First-principles data

Compound  Symmetry  System  Method  Result
Cu5RuO4  P2/m  -  r2SCAN meta-GGA  ρ_calc 6.87 g cm⁻³; signed distance to the hull of all other phases (positive above) 146 meV per atom; E_coh per atom 4.23 eV/atom; density of states at the Fermi energy 0.33 per eV per atom
Cr2Mn3H5 (10-12)  P-3m1  -  r2SCAN meta-GGA  surface formation energy 1.13 J/m^2
SrCuIn5  Cmcm  no spin  r2SCAN meta-GGA  enthalpy of formation -0.30 eV/atom
HfTiMnC  I4mm  -  r2SCAN meta-GGA  net magnetic moment μ 0.41 μ_B/atom